First-principles data

| Compound | Space group | System | Theory | Result |
|---|---|---|---|---|
| Mg6Ga3SiGe2 | C2 | - | WC | theoretical band-gap energy 0.00 eV |
| rock-salt BaTe | Fm-3m | - | GW (G0W0 from PBE) | theoretical band-gap energy 2.52 eV |
| MgZn3S3Se | P3m1 | - | r²SCAN | theoretical E_g^dir 2.238 eV |
| ferroelectric lithium niobate | - | +2.4% [0001] uniaxial strain, lateral dimensions fixed | PET-OMat-S (machine-learned potential) | total energy per atom referenced to zero strain 3.869 meV atom⁻¹; uniaxial stress (+ tensile, − compressive) 4.720 GPa |